{"compound": "O/Co(0001) after exposure to 30 L of O2 at 200 K", "method": "kinetic Monte Carlo on r2SCAN (VASP)", "θ_O [ML]": 0.35}
{"compound": "O/Ni(111) after exposure to 30 L of O2 at 400 K", "method": "kinetic Monte Carlo on r2SCAN (VASP)", "θ_O [ML]": 0.39}
{"compound": "O_ads on W(110) covered with one monolayer of Mo and then dosed with 300 L of O2 at 600 K", "method": "kinetic Monte Carlo on the mean of r2SCAN and BEEF-vdW", "θ_O [ML]": 1}
{"compound": "O_ads on Pt(111) covered with one monolayer of Ru and then dosed with 3 L of O2 at 400 K", "method": "kinetic Monte Carlo on the mean of r2SCAN and BEEF-vdW", "θ_O [ML]": 0.26}
{"compound": "O/Zr(0001) after exposure to 30 L of O2 at 300 K", "method": "kinetic Monte Carlo on r2SCAN (VASP)", "θ_O [ML]": 0.50}
{"compound": "oxygen on Ta(110), after 30 L of O2 at 400 K", "method": "kinetic Monte Carlo on BEEF-vdW (VASP)", "θ_O [ML]": 0.98}
{"compound": "O_ads on Ir(111) covered with one monolayer of Rh and then dosed with 4.9 L of O2 at 450 K", "method": "kinetic Monte Carlo on BEEF-vdW (VASP, hop ceiling: 0.2)", "θ_O [ML]": 0.41}
{"compound": "O/Rh(111) after exposure to 30 L of O2 at 400 K", "method": "kinetic Monte Carlo on the mean of r2SCAN and BEEF-vdW", "θ_O [ML]": 0.44}